Relaxed structures from a DFT study of Ta on Hf's site next to interstitial H in HfZrO4 (Pc)

They can include metastable forms and reference structures, such as a clean host or a free molecule. Learned potentials proposed many of the starting structures, and made any amorphous part.

A periodic cell (HHf23O96TaZr24, charge -3, net moment 1 μB), relaxed in HSE06:
145
Lattice="-5.2731 -10.1022 5.0861 -5.25 5.0511 -10.1482 5.2808 -5.0511 -10.1641" pbc="T T T"
Zr -0.15 -1.13 -17.808
O -1.414 -4.892 -16.476
O -1.384 0.181 -16.519
O -0.706 -2.195 -15.952
Hf 0.169 -3.886 -15.227
Hf -2.421 -1.152 -15.231
Hf -2.561 -6.4 -15.051
Ta -4.682 -8.638 -14.915
H -4.605 -6.885 -14.499
O -3.8 -0.151 -13.958
O -1.159 0.209 -13.996
O -3.752 -5.074 -13.908
O -1.148 -4.861 -13.927
O 0.701 -2.852 -13.43
O -4.533 -2.812 -13.399
O -1.913 -2.14 -13.423
O -1.969 -7.088 -13.16
O -4.745 -8.243 -12.805
Zr -2.786 -8.904 -12.678
Zr -5.375 -6.286 -12.674
Zr -0.121 -6.213 -12.651
Zr -2.727 -3.827 -12.653
Zr 2.507 -3.839 -12.678
Zr -0.126 -1.155 -12.718
Zr -2.785 1.221 -12.687
O 3.683 -5.066 -11.581
O -3.979 -10.374 -11.38
O -1.336 -9.932 -11.421
O -4.011 -5.252 -11.392
O 1.167 -5.197 -11.389
O -1.399 -4.833 -11.371
O -4.031 -0.164 -11.402
O -1.405 0.209 -11.437
O 1.88 -2.842 -10.882
O -5.962 -2.199 -10.893
O -0.724 -2.171 -10.897
O -3.348 2.23 -10.881
O -5.957 -7.194 -10.761
O -0.659 -7.218 -10.791
O -3.344 -2.841 -10.847
O -3.253 -7.963 -10.706
Hf -2.418 -11.281 -10.165
Hf -5.029 -8.919 -10.207
Hf 2.818 -6.217 -10.158
Hf -5.072 -3.879 -10.151
Hf -2.444 -1.146 -10.155
Hf 0.203 -8.947 -10.13
Hf -2.418 -6.235 -10.129
Hf 0.162 -3.854 -10.148
Hf -5.074 1.185 -10.119
O 4.074 -4.837 -8.967
O -3.806 -10.283 -8.884
O -1.154 -9.952 -8.874
O -3.813 -5.221 -8.873
O 1.439 -5.228 -8.885
O -6.449 -4.879 -8.914
O -1.186 -4.867 -8.858
O -3.804 -0.173 -8.866
O -6.429 0.157 -8.87
O -1.175 0.179 -8.917
O -1.91 -12.298 -8.4
O -7.148 -2.217 -8.403
O -1.915 -2.189 -8.372
O -4.567 -7.936 -8.312
O 0.723 -7.91 -8.342
O -7.215 -7.197 -8.312
O -1.919 -7.213 -8.288
O 3.357 -7.239 -8.348
O -4.563 -2.871 -8.318
O 0.718 -2.871 -8.347
O -4.566 2.173 -8.319
Zr -8.094 -3.875 -7.679
Zr 2.51 -3.878 -7.652
Zr -2.76 -8.94 -7.621
Zr 2.499 -8.928 -7.563
Zr -5.417 -6.246 -7.621
Zr -0.133 -6.238 -7.607
Zr -2.788 -3.859 -7.605
Zr -5.46 -1.187 -7.559
Zr -0.148 -1.185 -7.649
Zr -2.794 1.223 -7.601
Zr -0.09 -11.401 -7.539
O -4.044 -10.275 -6.351
O -6.693 -4.826 -6.368
O -1.417 0.154 -6.386
O 1.159 -10.204 -6.313
O -1.426 -9.947 -6.334
O -4.047 -5.238 -6.338
O 1.227 -5.212 -6.342
O -9.337 -5.145 -6.325
O -1.415 -4.853 -6.326
O -4.063 -0.203 -6.318
O -8.79 -2.614 -6.219
O -0.821 -12.458 -5.958
O -3.336 -7.908 -5.8
O 1.913 -7.858 -5.803
O -5.986 -7.214 -5.803
O -0.709 -7.227 -5.797
O 1.937 -2.866 -5.797
O -3.373 -2.845 -5.807
O -0.716 -2.197 -5.839
O -3.334 2.155 -5.78
O -6.065 -2.218 -5.711
Hf -2.409 -11.312 -5.086
Hf -5.081 -8.906 -5.097
Hf -2.446 -6.224 -5.081
Hf -7.751 -6.148 -5.087
Hf -5.095 -3.88 -5.075
Hf 0.185 -3.85 -5.07
Hf -2.45 -1.165 -5.072
Hf 0.188 -8.895 -5.048
O -1.169 0.172 -3.868
O -3.824 -10.286 -3.845
O -1.176 -9.935 -3.831
O -9.143 -5.312 -3.762
O -3.817 -5.22 -3.809
O -6.447 -4.89 -3.825
O -1.187 -4.88 -3.811
O -3.803 -0.172 -3.787
O -4.552 -7.924 -3.297
O -7.2 -7.231 -3.296
O -1.916 -7.24 -3.295
O -4.597 -2.873 -3.261
O 0.687 -2.858 -3.266
O -1.926 -2.22 -3.325
O -1.952 -12.25 -3.232
Zr -2.766 -8.937 -2.579
Zr -5.421 -6.236 -2.546
Zr -0.153 -6.215 -2.529
Zr -2.789 -3.854 -2.528
Zr -0.171 -1.136 -2.491
O -4.031 -10.307 -1.305
O -1.393 -9.929 -1.3
O -4.037 -5.259 -1.253
O -1.424 -4.871 -1.254
O -3.332 -7.925 -0.798
O -6.013 -7.293 -0.813
O -3.358 -2.851 -0.755
O -0.721 -2.222 -0.714
Hf -5.097 -8.949 -0.073
Hf -2.449 -11.28 -0.015
Hf -2.462 -6.246 -0.001
O -3.851 -10.299 1.236
O -3.776 -5.207 1.284
O -4.552 -7.891 1.591

A periodic cell (HHf23O96TaZr24, charge -2), relaxed in HSE06:
145
Lattice="-5.2731 -10.1022 5.0861 -5.25 5.0511 -10.1482 5.2808 -5.0511 -10.1641" pbc="T T T"
Zr -0.147 -1.14 -17.811
O -1.435 -4.903 -16.464
O -1.389 0.176 -16.529
O -0.712 -2.201 -15.967
Hf 0.168 -3.879 -15.224
Hf -2.428 -1.157 -15.239
Hf -2.538 -6.334 -15.087
Ta -4.701 -8.666 -14.936
H -4.469 -6.942 -14.497
O -3.806 -0.156 -13.962
O -1.169 0.205 -13.999
O -3.759 -5.073 -13.899
O -1.157 -4.86 -13.932
O 0.697 -2.853 -13.435
O -4.54 -2.812 -13.4
O -1.916 -2.142 -13.432
O -1.977 -7.11 -13.22
O -4.785 -8.239 -12.845
Zr -2.811 -8.903 -12.679
Zr -5.375 -6.263 -12.658
Zr -0.135 -6.221 -12.657
Zr 2.491 -3.856 -12.684
Zr -0.133 -1.157 -12.716
Zr -2.786 1.208 -12.694
Zr -2.732 -3.818 -12.646
O 3.684 -5.06 -11.578
O -3.991 -10.369 -11.386
O -1.355 -9.934 -11.42
O -4.021 -5.246 -11.384
O 1.16 -5.204 -11.393
O -1.409 -4.843 -11.374
O -4.033 -0.168 -11.404
O -1.405 0.205 -11.434
O 1.889 -2.849 -10.886
O -5.971 -2.197 -10.883
O -0.729 -2.18 -10.904
O -3.352 2.219 -10.886
O -5.964 -7.193 -10.769
O -0.677 -7.229 -10.811
O -3.349 -2.839 -10.845
O -3.279 -7.95 -10.736
Hf -2.428 -11.282 -10.159
Hf -5.042 -8.921 -10.202
Hf 2.814 -6.218 -10.163
Hf -2.442 -1.148 -10.151
Hf 0.194 -8.944 -10.135
Hf -2.424 -6.235 -10.125
Hf -5.073 -3.872 -10.142
Hf 0.163 -3.856 -10.148
Hf -5.08 1.176 -10.121
O 4.108 -4.829 -8.995
O -3.814 -10.281 -8.883
O -1.164 -9.951 -8.871
O -3.814 -5.221 -8.867
O 1.453 -5.221 -8.885
O -6.452 -4.878 -8.908
O -1.18 -4.872 -8.858
O -3.811 -0.175 -8.867
O -6.44 0.166 -8.858
O -1.178 0.176 -8.908
O -1.918 -12.293 -8.368
O 0.726 -2.861 -8.352
O -7.162 -2.21 -8.382
O -1.914 -2.191 -8.369
O -4.567 -7.936 -8.318
O 0.721 -7.913 -8.344
O -7.21 -7.203 -8.309
O -1.92 -7.221 -8.296
O 3.353 -7.226 -8.346
O -4.566 -2.871 -8.314
O -4.561 2.179 -8.326
Zr -8.074 -3.887 -7.674
Zr 2.511 -3.869 -7.651
Zr -0.122 -11.372 -7.554
Zr -2.771 -8.935 -7.615
Zr 2.492 -8.922 -7.572
Zr -5.412 -6.245 -7.619
Zr -0.135 -6.239 -7.601
Zr -2.784 -3.859 -7.598
Zr -5.457 -1.193 -7.556
Zr -0.15 -1.186 -7.632
Zr -2.797 1.208 -7.595
O -6.692 -4.854 -6.361
O -1.42 0.157 -6.374
O -4.048 -10.281 -6.343
O 1.17 -10.247 -6.296
O -1.428 -9.95 -6.333
O -4.046 -5.241 -6.332
O 1.225 -5.215 -6.342
O -9.334 -5.118 -6.268
O -1.415 -4.859 -6.324
O -4.069 -0.194 -6.32
O -8.717 -2.713 -6.117
O -0.779 -12.434 -5.873
O -3.34 -7.912 -5.796
O 1.906 -7.871 -5.809
O -5.979 -7.229 -5.796
O -0.714 -7.234 -5.796
O 1.935 -2.864 -5.808
O -3.369 -2.847 -5.803
O -0.718 -2.2 -5.835
O -3.336 2.158 -5.777
O -6.051 -2.217 -5.718
Hf -2.429 -11.306 -5.081
Hf -5.077 -8.917 -5.082
Hf -7.721 -6.207 -5.084
Hf -2.45 -6.226 -5.075
Hf -5.092 -3.882 -5.07
Hf 0.182 -3.855 -5.067
Hf -2.45 -1.169 -5.066
Hf 0.186 -8.9 -5.045
O -1.176 0.172 -3.858
O -3.819 -10.282 -3.828
O -1.17 -9.943 -3.822
O -9.127 -5.285 -3.786
O -3.824 -5.223 -3.802
O -6.46 -4.88 -3.826
O -1.193 -4.879 -3.806
O -3.815 -0.18 -3.79
O -1.924 -12.26 -3.256
O -4.557 -7.923 -3.28
O -7.2 -7.234 -3.288
O -1.922 -7.241 -3.285
O -4.592 -2.875 -3.258
O 0.689 -2.857 -3.267
O -1.918 -2.215 -3.313
Zr -2.773 -8.929 -2.559
Zr -5.426 -6.228 -2.537
Zr -0.158 -6.217 -2.526
Zr -2.791 -3.855 -2.525
Zr -0.175 -1.141 -2.481
O -4.039 -10.301 -1.281
O -1.397 -9.934 -1.294
O -4.041 -5.256 -1.246
O -1.426 -4.869 -1.246
O -3.336 -7.926 -0.765
O -6.01 -7.284 -0.786
O -3.362 -2.855 -0.746
O -0.72 -2.221 -0.712
Hf -2.457 -11.285 -0.004
Hf -5.102 -8.94 -0.045
Hf -2.466 -6.241 0.009
O -3.853 -10.306 1.267
O -3.801 -5.218 1.297
O -4.562 -7.9 1.657

A periodic cell (HHf23O96TaZr24, charge -1, net moment 1 μB), relaxed in HSE06:
145
Lattice="-5.2731 -10.1022 5.0861 -5.25 5.0511 -10.1482 5.2808 -5.0511 -10.1641" pbc="T T T"
Zr -0.128 -1.181 -17.759
O -1.413 -4.866 -16.493
O -1.388 0.188 -16.484
O -0.721 -2.204 -15.968
Hf -2.438 -6.233 -15.235
Hf 0.199 -3.867 -15.232
Hf -2.421 -1.165 -15.224
O -3.825 -5.243 -13.987
O -1.176 -4.877 -13.978
O -3.788 -0.154 -13.959
O -1.147 0.179 -13.954
O -4.545 -7.922 -13.424
O -1.912 -7.232 -13.439
O 0.725 -2.85 -13.439
O -1.906 -2.17 -13.426
O -4.554 -2.941 -13.34
Zr -2.768 -8.916 -12.684
Zr -5.404 -6.234 -12.687
Zr -0.125 -6.249 -12.714
Zr -2.768 -3.86 -12.707
Zr 2.499 -3.875 -12.701
Zr -0.098 -1.15 -12.671
Zr -2.762 1.191 -12.671
O -4.034 -10.281 -11.387
O -1.399 -9.92 -11.409
O -4.03 -5.228 -11.443
O 1.233 -5.232 -11.437
O -1.376 -4.851 -11.441
O 3.854 -4.876 -11.418
O -4.021 -0.187 -11.416
O -1.401 0.187 -11.406
O -3.349 -7.889 -10.921
O -5.957 -7.243 -10.852
O -0.697 -7.25 -10.944
O -3.308 -2.871 -10.871
O 1.911 -2.846 -10.913
O -0.689 -2.172 -10.874
O -3.345 2.194 -10.879
O -5.941 -2.18 -10.832
Hf 0.199 -8.925 -10.17
Hf -2.449 -6.205 -10.221
Hf 2.822 -6.25 -10.164
Hf -5.059 -3.87 -10.15
Hf 0.192 -3.868 -10.173
Hf -2.438 -11.259 -10.12
Hf -5.031 -8.91 -10.101
Hf -2.442 -1.184 -10.143
Hf -5.078 1.163 -10.146
O -1.14 -9.916 -8.858
O -3.805 -5.224 -8.927
O 1.454 -5.214 -8.919
O -6.45 -4.865 -8.88
O 4.082 -4.877 -8.886
O -1.191 -4.848 -8.899
O -3.818 -0.172 -8.882
O -6.449 0.18 -8.865
O -1.196 0.174 -8.879
O -3.76 -10.236 -8.841
O -1.914 -7.229 -8.531
O -1.91 -12.299 -8.352
O 0.769 -7.889 -8.438
O -4.532 -2.864 -8.352
O 0.723 -2.871 -8.361
O -4.507 -7.901 -8.293
O -7.182 -7.241 -8.346
O 3.352 -7.231 -8.344
O -7.184 -2.18 -8.328
O -1.92 -2.187 -8.334
O -4.55 2.186 -8.337
Zr -0.161 -6.239 -7.697
Zr -0.151 -11.3 -7.592
Zr 2.474 -8.919 -7.623
Zr -5.406 -6.219 -7.61
Zr -8.05 -3.869 -7.604
Zr -2.787 -3.9 -7.585
Zr 2.485 -3.881 -7.61
Zr -5.412 -1.198 -7.6
Zr -0.161 -1.2 -7.612
Zr -2.782 1.188 -7.598
Zr -2.66 -8.796 -7.499
O 1.217 -5.26 -6.363
O -4.114 -5.152 -6.435
O -4.047 -10.219 -6.302
O 1.192 -10.243 -6.347
O -1.447 -10.039 -6.317
O -0.933 -7.585 -6.29
O -9.316 -5.235 -6.317
O -1.374 -4.98 -6.307
O -6.71 -4.876 -6.326
O -4.051 -0.174 -6.334
O -1.413 0.169 -6.329
O -0.726 -12.33 -5.783
O 1.848 -7.867 -5.786
O -5.987 -7.241 -5.793
O -3.335 -2.856 -5.8
O 1.913 -2.872 -5.806
O -8.626 -2.845 -5.802
O -5.976 -2.204 -5.801
O -0.718 -2.228 -5.806
O -3.349 2.211 -5.795
O -3.342 -7.831 -5.671
Hf 0.178 -13.986 -5.07
Hf 0.15 -8.891 -5.063
Hf -7.722 -6.23 -5.061
Hf -5.068 -3.913 -5.089
Hf 0.185 -3.903 -5.074
Hf -2.446 -1.191 -5.061
Hf -2.478 -11.298 -5.048
Hf -5.097 -8.905 -5.038
Ta -2.165 -6.376 -4.928
H -0.392 -6.568 -4.535
O -3.806 -5.306 -3.869
O -3.846 -10.301 -3.78
O -1.226 -9.892 -3.794
O -9.087 -5.232 -3.781
O -6.454 -4.877 -3.801
O -3.828 -0.17 -3.816
O -1.192 0.177 -3.803
O -1.26 -4.743 -3.748
O -7.189 -7.24 -3.267
O -4.55 -2.892 -3.29
O 0.706 -2.868 -3.273
O -1.925 -12.286 -3.246
O -4.593 -7.972 -3.196
O -1.944 -2.149 -3.243
O -2.016 -7.146 -3.035
Zr -0.151 -6.226 -2.553
Zr -2.805 -3.896 -2.564
Zr -2.819 -8.948 -2.483
Zr -5.406 -6.24 -2.541
Zr -0.16 -1.197 -2.528
O -1.416 -9.932 -1.25
O -4.041 -5.238 -1.275
O -4.054 -10.297 -1.241
O -1.397 -4.855 -1.242
O -3.347 -7.938 -0.659
O -5.982 -7.241 -0.709
O -3.349 -2.86 -0.746
O -0.71 -2.189 -0.705
Hf -2.455 -11.293 0.016
Hf -5.099 -8.919 0.023
Hf -2.435 -6.233 -0.002
O -3.833 -10.292 1.283
O -3.815 -5.234 1.266
O -4.578 -7.936 1.832

A periodic cell (HHf23O96TaZr24), relaxed in HSE06:
145
Lattice="-5.2731 -10.1022 5.0861 -5.25 5.0511 -10.1482 5.2808 -5.0511 -10.1641" pbc="T T T"
Zr -0.13 -1.185 -17.764
O -1.391 -4.869 -16.5
O -1.392 0.19 -16.486
O -0.709 -2.195 -15.963
Hf -2.438 -6.226 -15.24
Hf 0.195 -3.87 -15.237
Hf -2.439 -1.172 -15.226
O -3.808 -5.223 -13.963
O -1.183 -4.867 -13.968
O -3.802 -0.167 -13.956
O -1.163 0.175 -13.953
O -1.906 -7.243 -13.464
O -4.544 -7.917 -13.444
O -4.541 -2.878 -13.397
O 0.719 -2.861 -13.435
O -1.913 -2.173 -13.414
Zr -2.767 -8.915 -12.687
Zr -5.405 -6.254 -12.671
Zr -0.132 -6.233 -12.716
Zr -2.766 -3.86 -12.679
Zr 2.487 -3.87 -12.686
Zr -0.138 -1.189 -12.67
Zr -2.763 1.181 -12.668
O -4.042 -10.286 -11.404
O -1.422 -9.918 -11.399
O -4.037 -5.225 -11.421
O 1.226 -5.231 -11.424
O -1.393 -4.864 -11.407
O 3.86 -4.87 -11.417
O -4.041 -0.189 -11.414
O -1.401 0.176 -11.403
O -0.707 -7.253 -10.99
O -3.38 -7.89 -10.937
O -5.972 -7.242 -10.861
O -3.339 -2.862 -10.864
O 1.907 -2.85 -10.877
O -5.996 -2.212 -10.913
O -0.708 -2.199 -10.874
O -3.328 2.188 -10.862
Hf -2.44 -6.249 -10.186
Hf -5.079 -3.875 -10.156
Hf -2.438 -11.293 -10.143
Hf -5.076 -8.928 -10.143
Hf 0.147 -8.881 -10.114
Hf 2.81 -6.233 -10.15
Hf 0.189 -3.888 -10.136
Hf -2.44 -1.184 -10.138
Hf -5.075 1.178 -10.149
O -3.8 -10.269 -8.875
O -1.162 -10.003 -8.875
O -3.819 -5.265 -8.88
O 1.432 -5.223 -8.897
O -6.45 -4.874 -8.879
O 4.081 -4.878 -8.889
O -3.815 -0.18 -8.882
O -6.442 0.174 -8.885
O -1.181 0.168 -8.881
O -1.224 -4.916 -8.847
O -1.792 -7.47 -8.633
O -4.547 -2.88 -8.353
O -7.178 -2.186 -8.354
O -1.923 -12.303 -8.334
O -4.513 -7.913 -8.321
O 0.717 -7.894 -8.304
O -7.169 -7.238 -8.336
O 3.346 -7.229 -8.35
O 0.702 -2.873 -8.341
O -1.914 -2.195 -8.333
O -4.554 2.184 -8.347
Zr -0.133 -11.307 -7.602
Zr -2.766 -8.933 -7.622
Zr 2.484 -8.904 -7.608
Zr -5.414 -6.236 -7.606
Zr -8.041 -3.867 -7.601
Zr -2.788 -3.88 -7.607
Zr 2.473 -3.885 -7.618
Zr -5.406 -1.185 -7.607
Zr -0.139 -1.183 -7.593
Zr -2.783 1.187 -7.608
Zr -0.245 -6.251 -7.546
H -2.294 -6.377 -6.954
O -4.035 -10.255 -6.323
O 1.226 -10.287 -6.336
O -1.399 -9.878 -6.321
O -9.305 -5.235 -6.325
O -4.04 -5.21 -6.302
O 1.223 -5.242 -6.345
O -6.669 -4.87 -6.329
O -4.046 -0.174 -6.339
O -1.412 0.199 -6.339
O -1.347 -4.667 -6.219
O -0.726 -12.294 -5.801
O 1.916 -7.917 -5.78
O -5.968 -7.248 -5.798
O 1.927 -2.851 -5.811
O -8.626 -2.85 -5.814
O -3.36 -2.828 -5.817
O -5.989 -2.194 -5.813
O -0.673 -2.121 -5.753
O -3.356 2.196 -5.805
O -3.321 -7.87 -5.699
O -0.675 -7.168 -5.687
Ta -2.409 -6.188 -5.184
Hf 0.18 -13.98 -5.075
Hf -2.449 -11.277 -5.059
Hf -7.707 -6.23 -5.058
Hf -5.084 -3.856 -5.06
Hf 0.213 -3.841 -5.053
Hf -2.443 -1.174 -5.073
Hf -5.084 -8.918 -5.039
Hf 0.198 -8.944 -5.044
O -3.765 -5.265 -3.867
O -3.815 -10.274 -3.794
O -1.181 -9.944 -3.798
O -9.082 -5.223 -3.797
O -6.435 -4.885 -3.793
O -1.204 -4.91 -3.821
O -3.825 -0.174 -3.809
O -1.193 0.182 -3.801
O -1.939 -7.241 -3.379
O -1.932 -12.295 -3.266
O -7.194 -7.233 -3.262
O -4.544 -2.882 -3.282
O -1.927 -2.192 -3.266
O -4.584 -7.939 -3.225
O 0.712 -2.869 -3.234
Zr -2.778 -8.892 -2.538
Zr -5.415 -6.243 -2.507
Zr -0.167 -6.241 -2.548
Zr -2.79 -3.88 -2.534
Zr -0.162 -1.181 -2.527
O -4.038 -10.272 -1.254
O -1.42 -9.92 -1.26
O -4.077 -5.203 -1.262
O -1.425 -4.876 -1.268
O -3.364 -7.884 -0.739
O -5.996 -7.25 -0.718
O -3.368 -2.857 -0.704
O -0.726 -2.196 -0.722
Hf -2.456 -11.27 0.005
Hf -5.091 -8.931 0.004
Hf -2.469 -6.214 0.012
O -3.831 -10.279 1.275
O -3.825 -5.205 1.276
O -4.556 -7.916 1.795

A periodic cell (HHf23O96TaZr24, charge +1, net moment 1 μB), relaxed in HSE06:
145
Lattice="-5.2731 -10.1022 5.0861 -5.25 5.0511 -10.1482 5.2808 -5.0511 -10.1641" pbc="T T T"
Zr -0.136 -1.17 -17.781
O -1.384 -4.861 -16.489
O -1.389 0.184 -16.492
O -0.691 -2.187 -15.956
Hf -2.435 -6.22 -15.228
Hf 0.187 -3.876 -15.242
Hf -2.424 -1.168 -15.223
O -3.815 -5.233 -13.954
O -1.178 -4.875 -13.955
O -3.808 -0.171 -13.96
O -1.178 0.18 -13.964
O -4.559 -7.951 -13.474
O -1.926 -7.241 -13.428
O -4.526 -2.857 -13.419
O 0.748 -2.887 -13.396
O -1.891 -2.184 -13.42
Zr 2.51 -3.931 -12.816
Zr -2.764 -8.939 -12.687
Zr -5.406 -6.236 -12.667
Zr -0.148 -6.248 -12.683
Zr -2.771 -3.866 -12.681
Zr -0.133 -1.186 -12.698
Zr -2.768 1.185 -12.684
O -4.028 -10.29 -11.408
O -1.399 -9.919 -11.41
O -4.04 -5.229 -11.408
O 1.226 -5.188 -11.442
O -1.417 -4.882 -11.401
O 3.848 -4.824 -11.414
O -4.021 -0.177 -11.411
O -1.377 0.171 -11.418
O -3.356 -7.906 -10.906
O -5.973 -7.251 -10.883
O -0.711 -7.247 -10.878
O -3.32 -2.856 -10.872
O -5.971 -2.193 -10.88
O -0.636 -2.21 -10.877
O -3.348 2.213 -10.892
O 2.058 -2.91 -10.769
H 2.818 -3.438 -10.468
Hf 2.827 -6.237 -10.155
Hf -2.438 -11.286 -10.142
Hf -5.077 -8.933 -10.147
Hf 0.189 -8.93 -10.143
Hf -2.461 -6.247 -10.147
Hf -5.074 -3.869 -10.141
Hf 0.125 -3.927 -10.12
Hf -2.425 -1.178 -10.144
Hf -5.067 1.18 -10.141
O -3.822 -10.286 -8.878
O -1.183 -9.942 -8.877
O -3.82 -5.233 -8.879
O 1.444 -5.223 -8.9
O -6.45 -4.872 -8.879
O -1.196 -4.893 -8.876
O 4.062 -4.819 -8.889
O -3.803 -0.175 -8.893
O -6.446 0.181 -8.877
O -1.171 0.17 -8.886
O -1.913 -7.247 -8.351
O 3.35 -7.219 -8.363
O -1.91 -2.195 -8.354
O -1.914 -12.301 -8.339
O -4.542 -7.923 -8.347
O 0.72 -7.919 -8.347
O -7.18 -7.236 -8.341
O -4.549 -2.868 -8.346
O 0.708 -2.876 -8.348
O -7.184 -2.177 -8.344
O -4.553 2.177 -8.334
Zr -0.13 -11.304 -7.591
Zr -2.775 -8.919 -7.615
Zr 2.496 -8.917 -7.619
Zr -5.417 -6.239 -7.602
Zr -0.14 -6.247 -7.594
Zr -8.048 -3.855 -7.599
Zr -2.789 -3.872 -7.604
Zr 2.481 -3.85 -7.598
Zr -5.41 -1.187 -7.605
Zr -0.138 -1.189 -7.606
Zr -2.778 1.185 -7.602
O -3.993 -10.332 -6.315
O 1.247 -10.266 -6.344
O -1.364 -9.876 -6.332
O -9.34 -5.179 -6.303
O -4.049 -5.239 -6.331
O 1.229 -5.227 -6.343
O -6.689 -4.877 -6.328
O -1.414 -4.87 -6.336
O -4.044 -0.183 -6.348
O -1.408 0.172 -6.342
O -0.71 -12.286 -5.778
O -3.34 -7.922 -5.799
O 1.929 -7.893 -5.813
O -5.983 -7.252 -5.791
O -0.706 -7.229 -5.79
O -3.361 -2.864 -5.808
O 1.914 -2.85 -5.798
O -8.649 -2.824 -5.82
O -5.996 -2.202 -5.804
O -0.719 -2.203 -5.809
O -3.34 2.175 -5.771
Hf -5.076 -8.924 -5.063
Hf 0.219 -8.899 -5.078
Hf -7.718 -6.23 -5.055
Hf -2.454 -6.226 -5.067
Hf -5.094 -3.878 -5.068
Hf 0.181 -3.878 -5.071
Hf -2.448 -1.202 -5.097
Ta 0.227 -13.954 -5.04
Hf -2.389 -11.131 -5.025
O -3.811 -10.25 -3.783
O -1.178 -9.895 -3.8
O -9.118 -5.257 -3.781
O -3.831 -5.224 -3.804
O -6.471 -4.873 -3.798
O -1.197 -4.868 -3.807
O -3.839 -0.21 -3.841
O -1.203 0.172 -3.817
O -1.931 -12.25 -3.255
O -4.56 -7.909 -3.267
O -7.195 -7.231 -3.261
O -1.925 -7.221 -3.263
O -4.568 -2.871 -3.268
O 0.704 -2.864 -3.268
O -1.93 -2.173 -3.267
Zr -2.787 -8.883 -2.497
Zr -5.419 -6.233 -2.522
Zr -0.15 -6.225 -2.53
Zr -2.79 -3.863 -2.531
Zr -0.15 -1.19 -2.518
O -1.411 -9.923 -1.262
O -4.046 -5.228 -1.253
O -1.409 -4.856 -1.257
O -4.048 -10.28 -1.243
O -3.359 -7.899 -0.715
O -5.992 -7.251 -0.726
O -3.366 -2.842 -0.728
O -0.722 -2.179 -0.721
Hf -2.458 -11.274 0.013
Hf -5.09 -8.923 0.008
Hf -2.451 -6.215 0.009
O -3.837 -10.283 1.291
O -3.826 -5.222 1.275
O -4.568 -7.917 1.796
